- Sr<sub>4</sub>CrTa<sub>3</sub>O<sub>12</sub> [Im-3m]: r2SCAN+U formation energy -3.19 eV per atom
- LaCu<sub>8</sub>Al<sub>4</sub> [I4/mmm]: r2SCAN formation energy -0.21 eV per atom
- Nb<sub>2</sub>CrPt<sub>9</sub> [P4/mmm]: r2SCAN formation energy -0.58 eV per atom
- RaSrMgP2 [Cmc21]: r2SCAN+rVV10 formation energy -1.19 eV per atom